DFT results

Within r²SCAN on HSE06 geometries, C on O's site next to W on Hf's site in monoclinic HfO2 (P21/c) (charge -2, spin 1, on the O site with 4 Hf at a mean 2.20 Å, about C1 symmetry, nucleus: Hf with 6 O at 2.08 to 2.30 Å and 1 C at 2.10 Å, 3.88 Å from the atom with the most spin) is found to have a net spin on the atom (in its Voronoi cell) of 0.062 electrons.
ferroelectric orthorhombic HfO₂ (space group Pca21) with 1.56% of the anion sites occupied by S (stress-free, Hf32O63S cell, uniform polarization reversal with the polar and spacer layers swapping roles) was studied in r2SCAN (remark: not checked against measurements), where its switching barrier equals 57.7 meV per formula unit, its energy of the reversed state relative to the start, with the dopants left in place equals 20.1 meV per formula unit and its spontaneous polarization (half the charge switched along c) equals 51.1 μC/cm².